Computed values

PBEsol run on tetragonal Ta5B2Ge [I4/mcm], Al_{B} center, 12.5% Al substitution finished: average DOS within approximately ±0.4 eV of the Fermi level = 0.368 states/eV per atom